DFT results

Within HSE, BeZn3O4 (space group I-42m) is found to have a unit cell dimension a of 4.386 angstrom, a c lattice constant of 8.636 angstrom, a theoretical density of 5.381 g/cm3, an average nearest-neighbor distance ⟨dNN⟩ of 1.783 angstrom, a shortest bond length from Be to its first coordination sphere of 1.668 angstrom and a longest Be–X distance (X = first-shell neighbor) of 1.668 angstrom.